Calculated properties

[r²SCAN] ZrB6 in Pm-3m, (111) surface: vacuum work function = 4.63 eV
[r²SCAN] WNi3 in Pmmn, (021) surface, no spin: vacuum work function = 4.99 eV